First-principles data

Ta2WCu intermetallic [P4/mmm] by HSE (remark: doubtful: it includes the strain energy of another functional's geometry) → ΔEf 0.06 eV per atom
MgSc4C2S [P-6m2], neutral vacant Sc site (VSc) (6-fold site), supercell size: 32 atoms, reference: pure elements by HSE (remark: doubtful: it includes the strain energy of another functional's geometry) → E_form 5.31 eV